Simulation summary

When interstitial boron in RuAl [Pm3̄m] (most stable site, B next to 2 Al and 4 Ru, B taken from B2H6 with release of H2) is calculated with RPBE on rescaled r²SCAN geometries (remark: not checked against measurements), the solution energy E_sol excluding zero-point energy is 0.97 eV and the ZPE-corrected solution energy (ZPE from r2SCAN) is 0.67 eV.
When ruthenium on the carbon site in Ta₂C [P3̄m1] (rich limits set by the pure elements or spontaneous vacancies, ignoring other compounds) is calculated with RPBE on r²SCAN geometries (remark: not checked against measurements), the defect formation energy of dissolved Ru, Ta-rich chemical potentials, bulk Ru reference is 4.79 eV and the defect formation energy of dissolved Ru, C-rich chemical potentials, bulk Ru reference is 6.78 eV.
When one H2O molecule in regular-density glassy SiO₂ (structure created by bond switching) (at one cell's lowest site, centred 2.11 Å from the nearest atom of the undisturbed glass, closest contact H to O 1.83 Å) is calculated with r²SCAN+rVV10 (remark: not checked against measurements; the glass is a bond-switching model), the incorporation energy E_inc (free-gas reference, negative means bound) is -0.63 eV and the ZPE term in the dissolution energy is 0.15 eV.
We ran PBEsol on rescaled r²SCAN geometries on the Cl–vacancy complex in Ir [Fm3̄m] (Cl next to 9 Ir, including the vacancy's formation, Cl taken from Cl2 gas) (remark: not checked against measurements) and found that its solution energy E_sol excluding zero-point energy is 4.12 eV and its ZPE-corrected solution energy (ZPE from r2SCAN) is 4.14 eV.
When an extra Na atom in amorphous Zr2Al2O7 (charge +1, Fermi level at mid-gap, mean over cells' lowest sites) is calculated with r²SCAN (remark: not checked against measurements; a learned potential made the glass), the solution energy referenced to bulk Na is -1.38 eV and the dissolution energy with respect to a free Na atom is -2.46 eV.
We ran RPBE on r²SCAN geometries on indium on the titanium site in TiAl₃ [I4/mmm] (remark: not checked against measurements) and found that its dissolution energy of In with elemental bulk In and Ti as reference states is 3.01 eV.
When titanium on the silicon site in MoSi₂ [I4/mmm] (rich limits set by the pure elements or spontaneous vacancies, ignoring other compounds) is calculated with r²SCAN (remark: not checked against measurements; may not be converged with the cell's size), the defect formation energy of dissolved Ti, Mo-rich chemical potentials, bulk Ti reference is 0.13 eV and the defect formation energy of dissolved Ti, Si-rich chemical potentials, bulk Ti reference is 0.84 eV.
When one HCl molecule in porous organosilicate glass (SiCOH) with two methyl groups to three Si (modelled as Si27C18O45H54) (at one cell's lowest site, centred 2.9 Å from the nearest atom of the undisturbed glass, closest contact H to O 1.89 Å) is calculated with rev-vdW-DF2 on r²SCAN+rVV10 geometries (remark: not checked against measurements; the glass is a bond-switching model), the incorporation energy E_inc (free-gas reference, negative means bound) is -0.37 eV.
We ran PBEsol on r²SCAN geometries on an extra W atom in amorphous Ni60Nb40 (relaxed from the largest voids, mean over sites) (remark: not checked against measurements; a learned potential made the glass) and found that its solution energy referenced to bulk W is 0.97 eV.
When Zn interstitial in a-ZrO₂ (charge 0, mean over cells' lowest sites) is calculated with r²SCAN+rVV10 on r²SCAN geometries (remark: not checked against measurements; a learned potential made the glass; charge or spin leaves the guest in some cells), the solution energy referenced to bulk Zn is 1.32 eV and the dissolution energy with respect to a free Zn atom is -0.36 eV.
We ran r²SCAN+rVV10 on r²SCAN geometries on a single Cu atom inserted into an amorphous SiN:H network with 20 at.% H (charge +1, Fermi level at mid-gap, mean over cells' lowest sites) (remark: not checked against measurements; the glass is a bond-switching model; the glass settled further in some cells; the guest binds to a flaw of the glass in some cells) and found that its solution energy referenced to bulk Cu is 1.45 eV and its dissolution energy with respect to a free Cu atom is -2.68 eV.
When one H2O molecule in amorphous HfO₂ network (at one cell's lowest site, centred 2.1 Å from the nearest atom of the undisturbed glass, closest contact H to O 1.33 Å) is calculated with rev-vdW-DF2 on r²SCAN+rVV10 geometries (remark: not checked against measurements; a learned potential made the glass; for the intact gas, which may also react with the glass), the incorporation energy E_inc (free-gas reference, negative means bound) is -0.14 eV.